Relaxed structures from a DFT study of these cases:
- an O vacancy with added S near the interface of orthorhombic Hf0.5Zr0.5O2(100) on amorphous SiO2
- an O vacancy near the interface of orthorhombic Hf0.5Zr0.5O2(100) on amorphous SiO2

They can include metastable forms and reference structures, such as a clean host or a free molecule. Learned potentials proposed many of the starting structures, and made any amorphous part.

A periodic cell (Hf25O173SSi37Zr25, charge +4), relaxed in r2SCAN:
261
Lattice="11.3069 0 0 0.0483 11.343 0 0 0 25.8547" pbc="T T T"
O 11.14 10.292 -0.002
O 6.689 1.073 0.115
O 2.815 6.025 0.118
O 4.888 7.682 0.215
O 9.262 1.868 0.255
O 0.272 6.768 0.289
O 7.207 8.844 0.257
O 4.825 4.095 0.369
O 2.398 10.929 0.361
Hf 1.045 4.956 0.838
Zr 2.407 1.833 0.894
Zr 9.077 4.107 0.876
Hf 3.503 9.298 1.013
Zr 11.249 8.61 1.121
Zr 4.601 5.839 1.203
Zr 6.788 10.71 1.223
Hf 5.888 2.765 1.301
Hf 10.437 0.603 1.382
Hf 8.187 7.398 1.361
O 8.761 10.717 1.725
O 4.229 1.584 1.768
O 10.881 3.692 1.79
O 6.542 6.189 1.827
O 1.809 8.444 1.865
O 0.902 1.087 2.44
O 7.661 3.322 2.39
O 2.003 3.409 2.41
O 5.321 10.094 2.419
O 9.882 7.928 2.521
O 3.21 5.591 2.616
O 8.856 5.602 2.561
O 6.475 1.028 2.702
O 4.119 7.947 2.672
O 11.019 10.226 2.657
O 0.675 6.121 2.917
O 5.267 3.993 2.99
O 7.458 8.622 2.999
O 2.989 10.727 3.031
O 9.76 1.613 3.085
Zr 0.239 2.845 3.542
Zr 2.368 7.309 3.547
Zr 4.588 0.508 3.57
Zr 7.013 5.108 3.581
Zr 9.224 9.702 3.653
Hf 3.398 4.067 3.936
Hf 10.265 6.305 3.94
Hf 5.611 8.584 3.942
Hf 1.232 10.881 3.934
Hf 7.926 1.82 3.952
O 3.457 1.966 4.453
O 10.316 4.243 4.504
O 5.788 6.518 4.47
O 1.243 8.795 4.508
O 8.047 11.102 4.509
O 0.491 1.275 5.019
O 7.279 3.555 5.036
O 9.545 8.092 5.029
O 5.025 10.333 5.047
O 2.721 5.796 5.065
O 1.641 3.546 5.194
O 8.427 5.84 5.21
O 10.669 10.382 5.232
O 6.12 1.302 5.283
O 3.936 8.065 5.337
O 9.14 2.017 5.736
O 4.655 4.236 5.683
O 0.141 6.525 5.691
O 6.934 8.821 5.717
O 2.439 11.061 5.757
Zr 2.304 1.793 6.222
Zr 9.104 4.085 6.218
Zr 4.554 6.289 6.221
Zr 11.342 8.629 6.186
Zr 6.811 10.902 6.225
Hf 10.357 0.641 6.524
Hf 8.106 7.426 6.532
Hf 5.852 2.874 6.593
Hf 1.315 5.113 6.551
Hf 3.628 9.666 6.611
O 6.396 6.3 7.142
O 8.653 10.842 7.135
O 4.114 1.784 7.224
O 10.907 3.967 7.196
O 1.867 8.595 7.179
O 0.804 1.118 7.599
O 3.072 5.635 7.613
O 9.832 7.998 7.641
O 7.622 3.44 7.695
O 5.385 10.213 7.696
O 8.786 5.699 7.842
O 11.023 10.205 7.788
O 6.513 1.166 7.92
O 1.928 3.363 7.886
O 4.207 7.974 8.021
O 0.698 6.324 8.283
O 9.775 1.724 8.404
O 5.253 4.03 8.37
O 7.49 8.566 8.468
O 3.066 10.801 8.458
Zr 6.954 5.243 8.846
Zr 2.375 7.398 8.805
Zr 9.157 9.806 8.808
Zr 4.751 0.615 8.944
Zr 0.158 2.868 8.93
Hf 1.169 10.869 9.016
Hf 10.18 6.499 9.135
Hf 7.919 1.976 9.236
Hf 3.403 3.967 9.173
Hf 5.66 8.702 9.289
O 5.813 6.588 9.848
O 1.375 8.881 9.839
O 3.465 1.879 9.917
O 10.501 4.504 9.904
O 8.143 11.287 9.897
O 2.757 5.769 10.131
O 0.728 1.163 10.175
O 9.589 8.25 10.272
O 10.668 10.457 10.314
O 7.36 3.762 10.394
O 8.472 6.018 10.416
O 5.237 10.49 10.375
O 6.188 1.629 10.577
O 1.613 3.529 10.589
O 4.202 8.117 10.897
O 9.291 2.24 10.972
O 4.522 4.08 10.964
O 0.129 6.791 10.967
O 6.882 8.966 11.249
Zr 4.399 6.088 11.402
Zr 0.044 8.839 11.39
Zr 9.089 4.269 11.463
Zr 2.285 1.711 11.557
O 2.046 10.81 11.63
Zr 6.886 11.326 11.617
Hf 10.183 0.564 11.668
Hf 1.085 5.26 11.712
Hf 8.285 7.502 11.816
Hf 6.013 3.283 12.141
O 6.199 5.525 12.349
O 10.877 3.987 12.515
Hf 5.202 8.879 12.485
O 8.593 11.304 12.546
O 2.711 6.131 12.604
S 2.507 9.645 12.59
O 0.378 1.546 12.693
O 9.779 8.278 12.849
O 3.643 1.147 12.938
O 10.954 10.349 12.946
O 8.802 5.835 12.988
O 6.202 1.496 13.116
O 1.974 3.399 13.209
O 7.888 3.617 13.269
O 6.955 7.844 13.405
O 5.485 10.589 13.378
Si 0.37 2.96 13.462
O 4.682 7.148 13.486
O 4.606 3.655 13.595
O 0.643 5.931 13.685
Si 6.142 6.465 13.716
Si 4.931 0.759 13.843
Si 10.188 9.357 14.014
O 2.321 10.131 14.122
Si 8.22 4.916 14.248
Si 2.119 6.274 14.182
Si 3.211 3.682 14.375
O 6.816 5.575 14.847
O 0.136 8.709 14.783
O 11.186 2.855 14.925
O 2.883 5.122 15.008
O 2.444 7.654 14.955
O 9.021 9.602 15.084
Si 1.644 9.022 15.208
O 4.821 0.92 15.44
O 2.886 2.548 15.466
O 9.192 4.929 15.501
O 0.322 0.396 15.951
Si 11.091 1.897 16.227
Si 4.102 2.042 16.424
O 9.544 7.41 16.447
O 9.518 1.776 16.524
O 5.027 3.368 16.596
Si 9.118 8.975 16.627
O 1.659 9.643 16.677
Si 9.582 5.835 16.829
Si 0.428 10.626 17.157
O 7.49 3.171 17.326
O 10.986 5.191 17.302
O 10.341 9.802 17.309
O 0.596 2.706 17.352
O 7.698 9.138 17.397
Si 8.72 2.278 17.842
Si 6.051 3.692 17.823
O 3.633 1.538 17.879
O 8.621 5.614 18.076
Si 11.172 3.856 18.235
O 6.108 5.251 18.257
O 0.667 0.11 18.497
O 8.191 0.969 18.598
O 9.762 3.181 18.706
Si 7.031 8.938 18.904
O 5.588 2.768 19.061
Si 7.392 5.877 19.073
O 5.413 8.991 19.143
Si 4.249 1.911 19.366
O 7.413 7.449 19.367
O 0.784 4.22 19.475
O 1.272 6.866 19.675
O 7.676 10.066 19.85
Si 8.427 0.115 19.947
O 0.592 9.376 19.902
Si 0.268 10.942 19.98
O 4.659 0.546 20.092
O 10.017 11.148 20.185
O 3.318 2.729 20.418
Si 1.202 5.429 20.43
O 3.059 8.71 20.421
O 7.548 5.104 20.477
Si 1.518 8.232 20.52
Si 4.663 8.772 20.589
O 2.669 5.178 21.025
O 0.991 0.413 21.114
O 7.954 1.025 21.164
O 5.128 4.417 21.196
O 5.183 7.429 21.337
Si 3.621 3.968 21.455
O 5.078 9.935 21.642
Si 4.684 0.158 21.672
Si 6.621 4.662 21.73
O 0.158 5.534 21.665
O 0.962 8.002 22.036
O 7.214 3.3 22.336
O 3.267 0.39 22.361
Si 7.218 1.697 22.394
Si 1.701 0.646 22.527
O 5.736 1.069 22.495
Si 0.383 6.676 22.788
O 6.502 5.807 22.876
Si 5.448 7.037 22.882
O 1.429 2.136 23.108
O 3.443 3.689 23.051
O 10.331 6.804 23.648
O 1.21 10.929 23.645
O 8.072 1.36 23.742
O 4.063 6.708 23.65
O 6.133 8.256 23.733
O 1.55 6.28 23.827
Si 2.534 2.849 24.085
Si 2.777 6.973 24.619
O 3.312 1.729 24.951
Si 7.897 1.891 25.224
Si 10.13 6.45 25.22
O 2.6 8.496 25.157
Si 5.835 8.699 25.229
Si 1.104 11.112 25.22
O 1.857 3.578 25.437
O 10.635 4.787 25.455
O 7.406 3.397 25.597
O 5.164 10.124 25.634
O 0.562 1.238 25.761
O 8.595 5.9 25.797
O 9.626 7.998 25.827

A periodic cell (Hf25O173SSi37Zr25, charge +4), relaxed in r2SCAN:
261
Lattice="11.3069 0 0 0.0483 11.343 0 0 0 25.8547" pbc="T T T"
O 6.697 1.073 0.123
O 2.82 6.024 0.148
O 4.895 7.677 0.203
O 7.215 8.839 0.25
O 9.27 1.873 0.269
O 0.275 6.762 0.303
O 4.83 4.097 0.392
O 2.409 10.928 0.358
Hf 1.047 4.95 0.846
Zr 2.418 1.837 0.892
Zr 9.085 4.107 0.884
Hf 3.511 9.293 1.003
Zr 11.265 8.612 1.116
Zr 4.613 5.848 1.216
Zr 6.801 10.704 1.221
Hf 5.898 2.766 1.315
Hf 10.449 0.605 1.386
Hf 8.203 7.398 1.359
O 8.775 10.716 1.725
O 4.239 1.579 1.766
O 10.889 3.689 1.8
O 6.557 6.189 1.835
O 1.818 8.45 1.883
O 0.916 1.088 2.443
O 7.676 3.321 2.403
O 2.018 3.415 2.417
O 5.327 10.095 2.407
O 9.9 7.925 2.52
O 8.873 5.601 2.562
O 4.139 7.94 2.643
O 6.488 1.024 2.711
O 3.247 5.593 2.655
O 11.033 10.223 2.657
O 0.699 6.113 2.931
O 5.285 3.975 3.014
O 7.472 8.631 2.988
O 2.998 10.723 3.035
O 9.773 1.609 3.094
Zr 0.258 2.845 3.549
Zr 4.593 0.509 3.566
Zr 7.027 5.105 3.589
Zr 2.396 7.313 3.554
Zr 9.242 9.698 3.65
Hf 10.286 6.297 3.942
Hf 5.623 8.583 3.922
Hf 1.24 10.879 3.937
Hf 7.938 1.818 3.958
Hf 3.412 4.064 3.961
O 3.463 1.963 4.46
O 10.33 4.235 4.514
O 5.794 6.52 4.466
O 1.259 8.787 4.534
O 8.07 11.099 4.513
O 0.496 1.274 5.02
O 9.562 8.084 5.027
O 5.04 10.328 5.025
O 7.295 3.554 5.053
O 2.726 5.797 5.1
O 1.652 3.548 5.216
O 8.445 5.832 5.197
O 10.68 10.372 5.236
O 6.135 1.299 5.293
O 3.912 8.07 5.281
O 4.666 4.234 5.702
O 0.146 6.509 5.715
O 6.943 8.808 5.703
O 9.148 2.014 5.752
O 2.443 11.068 5.751
Zr 2.302 1.795 6.228
Zr 9.124 4.082 6.224
Zr 4.56 6.309 6.22
Zr 0.049 8.611 6.198
Zr 6.824 10.894 6.214
Hf 10.356 0.63 6.524
Hf 8.123 7.41 6.516
Hf 5.869 2.875 6.6
Hf 1.336 5.117 6.598
Hf 3.638 9.666 6.573
O 6.422 6.269 7.117
O 4.125 1.762 7.22
O 10.932 3.937 7.223
O 8.641 10.849 7.158
O 1.858 8.678 7.26
O 0.803 1.102 7.595
O 9.841 7.983 7.647
O 7.65 3.418 7.714
O 3.102 5.636 7.653
O 5.392 10.21 7.656
O 8.804 5.682 7.82
O 10.984 10.193 7.771
O 1.953 3.348 7.915
O 4.233 7.95 7.881
O 6.524 1.155 7.95
O 0.726 6.35 8.312
O 9.793 1.678 8.45
O 5.269 3.985 8.378
O 7.51 8.562 8.424
O 3.101 10.806 8.443
Zr 6.976 5.214 8.841
Zr 9.171 9.796 8.814
Zr 4.747 0.634 8.922
Zr 0.172 2.829 8.94
Zr 2.453 7.413 8.865
Hf 1.193 10.761 8.947
Hf 10.185 6.471 9.134
Hf 3.428 3.971 9.203
Hf 5.686 8.653 9.166
Hf 7.925 1.961 9.271
O 5.76 6.582 9.72
O 10.479 4.468 9.872
O 1.341 8.877 9.892
O 3.541 1.918 9.972
O 8.19 11.258 9.99
O 0.882 1.003 10.19
O 2.716 5.722 10.161
O 9.513 8.225 10.276
O 5.263 10.438 10.306
O 10.675 10.427 10.341
O 7.349 3.74 10.404
O 8.446 5.994 10.391
O 6.207 1.584 10.623
O 1.594 3.476 10.617
O 3.906 8.05 10.559
O 9.296 2.26 10.988
O 4.598 4.175 10.968
O 0.102 6.746 10.973
O 6.614 8.79 11.261
Zr 4.473 6.165 11.362
Zr 11.231 8.755 11.4
Zr 9.093 4.299 11.466
Zr 2.276 1.698 11.571
O 3.112 10.476 11.604
Hf 10.096 0.549 11.664
Hf 1.157 5.263 11.725
Zr 6.87 11.298 11.695
Hf 8.155 7.467 11.871
Hf 4.692 9.206 12.051
Hf 6.014 3.254 12.155
O 6.328 5.9 12.26
O 10.881 4.06 12.525
S 1.828 10.398 12.523
O 8.483 0.048 12.635
O 0.289 1.611 12.622
O 2.832 6.084 12.639
O 9.73 8.283 12.848
O 3.592 1.256 13.045
O 8.831 5.812 12.99
O 10.808 10.414 13.021
O 6.165 1.489 13.147
O 1.944 3.417 13.227
O 4.752 7.521 13.233
O 7.749 3.689 13.256
O 5.385 10.596 13.3
Si 0.329 2.986 13.452
O 4.606 3.715 13.562
O 0.706 6.016 13.648
O 7.258 7.951 13.624
Si 6.167 6.806 13.683
Si 4.891 0.751 13.87
Si 10.147 9.323 14.046
O 2.391 10.092 14.012
Si 8.061 5.009 14.229
Si 2.185 6.276 14.183
Si 3.218 3.682 14.367
O 6.631 5.684 14.749
O 0.193 8.692 14.676
O 11.138 2.823 14.912
O 2.534 7.656 14.935
O 2.881 5.108 15.039
Si 1.695 9.004 15.128
O 9.058 9.603 15.167
O 4.823 0.897 15.471
O 2.903 2.549 15.463
O 8.997 4.964 15.513
O 0.323 0.37 15.944
Si 11.06 1.861 16.217
Si 4.108 2.043 16.433
O 9.492 1.717 16.537
O 9.579 7.392 16.465
O 5.029 3.373 16.596
O 1.718 9.633 16.59
Si 9.168 8.952 16.688
Si 9.529 5.813 16.823
Si 0.499 10.593 17.138
O 10.928 5.106 17.213
O 0.568 2.655 17.35
O 7.487 3.188 17.312
O 10.43 9.749 17.338
O 7.764 9.124 17.479
Si 8.683 2.256 17.837
Si 6.051 3.709 17.821
O 3.638 1.543 17.887
O 8.643 5.636 18.132
Si 11.136 3.821 18.208
O 6.121 5.267 18.262
O 0.817 0.026 18.488
O 8.082 0.982 18.603
O 9.737 3.142 18.704
Si 7.061 8.936 18.968
O 5.586 2.791 19.063
Si 7.395 5.877 19.108
O 5.438 9.003 19.167
Si 4.26 1.916 19.369
O 0.744 4.236 19.436
O 7.411 7.443 19.443
O 1.234 6.871 19.673
Si 8.429 0.139 19.937
O 7.708 10.067 19.915
O 0.53 9.366 19.998
Si 0.294 10.947 19.958
O 10.047 11.247 20.026
O 4.69 0.556 20.096
O 3.313 2.721 20.417
Si 1.178 5.425 20.408
O 3.042 8.71 20.374
O 7.542 5.076 20.495
Si 1.506 8.223 20.535
Si 4.644 8.768 20.586
O 2.654 5.17 20.985
O 0.977 0.427 21.114
O 8.021 1.033 21.191
O 5.113 4.418 21.201
O 5.146 7.422 21.341
Si 3.604 3.969 21.444
Si 4.687 0.157 21.674
Si 6.605 4.648 21.743
O 0.161 5.509 21.668
O 5.03 9.925 21.654
O 1.024 7.953 22.068
O 3.27 0.434 22.348
Si 7.239 1.683 22.406
O 7.188 3.285 22.358
Si 1.699 0.659 22.521
O 5.77 1.025 22.502
Si 0.405 6.637 22.802
O 6.487 5.802 22.88
Si 5.432 7.032 22.883
O 3.419 3.701 23.042
O 1.413 2.142 23.115
O 1.227 10.933 23.642
O 4.054 6.699 23.661
O 10.347 6.791 23.651
O 6.128 8.253 23.722
O 8.091 1.361 23.758
O 1.552 6.226 23.859
Si 2.525 2.854 24.083
Si 2.773 6.955 24.636
O 3.312 1.736 24.944
Si 7.905 1.893 25.237
Si 10.138 6.447 25.224
O 2.584 8.48 25.166
Si 5.843 8.695 25.22
Si 1.115 11.116 25.217
O 1.861 3.58 25.442
O 10.64 4.782 25.463
O 7.411 3.397 25.611
O 5.171 10.12 25.627
O 0.572 1.24 25.764
O 8.603 5.899 25.798
O 9.637 7.998 25.824
O 11.151 10.295 25.851

A periodic cell (Hf25O173SSi37Zr25, charge +3, net moment 1 μB), relaxed in r2SCAN:
261
Lattice="11.3069 0 0 0.0483 11.343 0 0 0 25.8547" pbc="T T T"
O 11.151 10.297 0.004
O 6.696 1.082 0.13
O 2.841 6.026 0.123
O 4.91 7.679 0.236
O 9.27 1.885 0.265
O 0.294 6.784 0.292
O 7.224 8.855 0.257
O 4.835 4.108 0.377
O 2.408 10.93 0.364
Zr 2.407 1.843 0.911
Zr 9.086 4.125 0.888
Hf 1.06 4.969 0.85
Hf 3.515 9.303 1.026
Zr 11.253 8.621 1.138
Zr 4.608 5.84 1.235
Zr 6.792 10.713 1.238
Hf 5.891 2.776 1.318
Hf 10.442 0.614 1.393
Hf 8.196 7.408 1.366
O 8.765 10.733 1.727
O 4.229 1.6 1.777
O 10.891 3.703 1.79
O 6.555 6.198 1.833
O 1.818 8.452 1.862
O 0.903 1.1 2.446
O 7.663 3.334 2.401
O 2.004 3.42 2.415
O 5.313 10.102 2.423
O 9.88 7.94 2.53
O 3.193 5.602 2.629
O 8.864 5.616 2.558
O 6.469 1.04 2.715
O 4.111 7.956 2.698
O 11.018 10.239 2.665
O 0.672 6.139 2.92
O 5.264 4.024 2.99
O 7.453 8.644 2.991
O 2.987 10.742 3.031
O 9.762 1.625 3.089
Zr 4.581 0.519 3.588
Zr 0.234 2.861 3.56
Zr 7.025 5.124 3.592
Zr 2.353 7.324 3.567
Zr 9.224 9.715 3.668
Hf 7.927 1.828 3.967
Hf 3.395 4.08 3.952
Hf 10.264 6.318 3.96
Hf 5.61 8.602 3.962
Hf 1.234 10.895 3.952
O 3.459 1.986 4.455
O 10.296 4.254 4.489
O 5.795 6.533 4.476
O 1.236 8.811 4.511
O 8.043 11.114 4.505
O 0.488 1.292 5.028
O 7.272 3.57 5.045
O 9.538 8.108 5.037
O 2.728 5.816 5.088
O 5.02 10.354 5.063
O 1.645 3.563 5.2
O 8.424 5.854 5.211
O 10.669 10.399 5.243
O 6.133 1.318 5.299
O 3.963 8.081 5.388
O 9.136 2.027 5.742
O 4.652 4.255 5.692
O 0.149 6.54 5.687
O 6.932 8.845 5.699
O 2.441 11.081 5.746
Zr 2.3 1.808 6.243
Zr 9.086 4.094 6.232
Zr 4.566 6.295 6.238
Zr 11.325 8.654 6.215
Zr 6.811 10.917 6.242
Hf 8.085 7.446 6.548
Hf 10.358 0.652 6.555
Hf 5.86 2.894 6.613
Hf 1.331 5.141 6.571
Hf 3.627 9.697 6.654
O 10.921 3.977 7.131
O 8.657 10.858 7.122
O 4.123 1.79 7.2
O 6.381 6.307 7.161
O 1.863 8.598 7.166
O 0.799 1.164 7.614
O 9.821 7.993 7.638
O 7.612 3.465 7.723
O 3.093 5.695 7.676
O 5.392 10.273 7.728
O 8.742 5.706 7.832
O 11.031 10.226 7.815
O 6.503 1.217 7.94
O 1.968 3.424 7.911
O 4.163 8.093 8.142
O 0.68 6.304 8.277
O 9.747 1.74 8.409
O 5.24 4.048 8.385
O 7.451 8.607 8.387
O 3.035 10.897 8.396
Zr 2.331 7.444 8.816
Zr 9.134 9.815 8.809
Zr 4.742 0.68 8.93
Zr 0.138 2.922 8.89
Zr 6.954 5.245 8.886
Hf 10.139 6.458 9.145
Hf 1.181 10.932 9.109
Hf 3.421 4.081 9.248
Hf 7.92 1.955 9.302
Hf 5.702 8.783 9.376
O 10.302 4.407 9.766
O 5.762 6.706 9.798
O 1.288 8.879 9.825
O 8.042 11.247 9.842
O 3.524 2.03 9.926
O 0.605 1.301 10.166
O 9.516 8.201 10.238
O 2.775 5.891 10.268
O 10.602 10.523 10.302
O 7.336 3.739 10.419
O 5.028 10.535 10.408
O 8.373 6.027 10.451
O 6.184 1.533 10.645
O 1.634 3.615 10.6
O 0.068 6.583 10.884
O 4.685 4.283 11.007
O 9.239 2.228 11.075
O 3.959 8.275 11.141
O 6.959 8.987 11.125
O 2.219 10.994 11.097
Zr 11.157 8.757 11.284
Zr 4.557 6.319 11.406
Zr 2.249 1.681 11.472
Zr 9.112 4.312 11.462
Hf 10.213 0.58 11.71
Zr 6.874 11.065 11.677
Hf 1.347 5.315 11.77
Hf 8.102 7.55 11.996
Hf 6.04 3.091 12.104
Hf 3.616 9.989 12.159
O 10.985 4.097 12.503
O 6.247 6.303 12.498
O 8.618 11.224 12.515
O 0.449 1.599 12.706
O 3.621 0.882 12.862
O 9.762 8.325 12.889
O 11.066 10.352 12.891
O 8.87 5.796 12.989
O 3.162 6.006 12.968
S 1.289 7.687 13.057
O 6.216 1.331 13.161
O 7.748 3.678 13.219
O 5.346 10.418 13.199
O 1.988 3.553 13.302
Si 0.404 3.023 13.461
O 4.614 3.443 13.523
O 0.622 6.325 13.465
Si 4.941 0.575 13.829
O 7.304 8.07 13.816
Si 10.334 9.393 14.01
O 2.74 9.719 13.959
Si 6.295 6.881 14.078
Si 8.201 4.939 14.227
Si 3.295 3.639 14.406
Si 3.368 6.465 14.597
O 4.81 7.201 14.564
O 0.324 8.831 14.847
O 11.14 2.856 14.896
O 6.88 5.615 14.889
O 9.232 9.71 15.128
Si 1.946 9.005 15.198
O 3.243 5.008 15.259
O 4.773 0.745 15.421
O 2.901 2.446 15.418
O 9.241 4.893 15.444
O 2.493 7.493 15.469
O 0.371 0.42 15.928
Si 11.103 1.899 16.209
Si 4.101 1.911 16.387
O 9.614 7.41 16.388
O 5.08 3.206 16.526
O 9.544 1.728 16.555
Si 9.273 8.995 16.622
O 1.882 9.781 16.61
Si 9.602 5.829 16.759
Si 0.587 10.635 17.112
O 0.607 2.726 17.326
O 7.518 3.143 17.316
O 10.991 5.198 17.29
O 10.538 9.745 17.331
O 7.853 9.169 17.409
Si 6.053 3.627 17.764
O 3.626 1.479 17.864
Si 8.741 2.26 17.856
O 8.595 5.61 17.972
Si 11.182 3.869 18.219
O 6.085 5.199 18.169
O 0.821 0.104 18.472
O 8.171 0.984 18.642
O 9.78 3.183 18.705
Si 7.122 8.941 18.882
O 5.572 2.743 19.025
Si 7.37 5.846 18.975
O 5.503 9.052 19.144
Si 4.239 1.884 19.344
O 7.395 7.414 19.289
O 0.794 4.245 19.459
O 1.337 6.884 19.677
O 0.639 9.389 19.931
O 7.807 10.014 19.87
Si 0.36 10.964 19.94
Si 8.497 0.1 19.954
O 4.652 0.532 20.092
O 10.111 11.226 20.094
O 3.317 2.712 20.401
O 7.532 5.083 20.386
Si 1.231 5.444 20.418
O 3.125 8.742 20.4
Si 1.586 8.249 20.523
Si 4.732 8.805 20.578
O 2.691 5.162 21.019
O 1.056 0.424 21.105
O 8.03 0.941 21.222
O 5.144 4.378 21.182
O 5.225 7.452 21.328
Si 3.633 3.943 21.445
Si 4.712 0.17 21.677
Si 6.646 4.65 21.671
O 0.188 5.562 21.654
O 5.138 9.955 21.653
O 1.045 8.005 22.044
O 7.286 3.298 22.259
O 3.305 0.384 22.393
Si 7.264 1.699 22.383
Si 1.734 0.645 22.535
O 5.762 1.113 22.464
O 6.538 5.798 22.817
Si 0.432 6.689 22.791
Si 5.482 7.03 22.869
O 3.46 3.674 23.044
O 1.45 2.134 23.114
O 4.101 6.691 23.643
O 1.224 10.933 23.649
O 10.378 6.826 23.651
O 6.162 8.234 23.746
O 8.077 1.389 23.759
O 1.589 6.27 23.829
Si 2.55 2.851 24.096
Si 2.818 6.969 24.621
O 3.325 1.736 24.967
O 2.645 8.494 25.148
Si 7.9 1.907 25.244
Si 10.153 6.465 25.223
Si 5.849 8.694 25.238
Si 1.113 11.117 25.227
O 1.868 3.588 25.44
O 10.65 4.803 25.461
O 7.409 3.412 25.612
O 5.177 10.121 25.633
O 0.57 1.244 25.764
O 8.611 5.914 25.792
O 9.642 8.008 25.831
